Computed values

Compound  Case  Theory  Remark  Core-level Hf 4f7/2 binding energy (from the vacuum level of the adsorbate-free surface, calibrated to one measured line) [eV]
HfO2(-111) (monoclinic, hydroxylated, 2.3 terminal OH nm⁻² + 2.3 bridging OH nm⁻²)  surface Hf atom (bonded to 6 O, and to O of the adsorbate; 1.6 Å below the adsorbate-free surface's top heavy atom) beside intact adsorbed (3-aminopropyl)triethoxysilane, coverage 0.76 per nm²  PBEsol ΔSCF on r²SCAN+rVV10 geometries  its lab check passed, but had no case like this; partly dissociated, with a bond stretched by over 18%; its calibration, in a metal, may not carry over; a bond of the surface opens; less sure for a transition metal in a compound  20.83